Calculated properties

1. melt-quenched amorphous InGaZnO4 (quench rate 3 K/ps), O atom (bonded to 2 In and 2 Zn at 1.98 to 2.29 Å), defect-free, melt-quenched sample 8: HSE06 on r2SCAN geometries (remark: such values missed their lab check; a learned potential made the glass) ¹⁷O quadrupole coupling C_Q (eQV_zz/h) 1.90 MHz